Computed values

BeSnN2 (space group Pna21), electrons | HSE06 with spin–orbit coupling | thermopower at room temperature for a doping level of 1e+18 cm⁻³: -318 uV/K | thermopower at room temperature for a doping level of 1e+19 cm⁻³: -140 uV/K | thermopower at room temperature for a doping level of 1e+20 cm⁻³: -38 uV/K
orthorhombic molybdenum trioxide (space group Cmcm, #63), negative charge carriers (e⁻) | r²SCAN with spin–orbit coupling | thermopower at room temperature for a doping level of 1e+18 cm⁻³: -576 uV/K | thermopower at room temperature for a doping level of 1e+19 cm⁻³: -383 uV/K | thermopower at room temperature for a doping level of 1e+20 cm⁻³: -211 uV/K | thermopower at room temperature for a doping level of 1e+21 cm⁻³: -56 uV/K